SrCuInSe3 (P21/m), (010) surface, 4.0 Å film
functional: HISS+SOC
remark: doubtful: it includes the strain energy of another functional's geometry
E_surf: 0.28 J/m^2

Pd2SnSe3 (P-3m1, No. 164), (0001)-oriented surface, 15.0-Å-thick slab
functional: PBEsol
E_surf: 0.37 J/m^2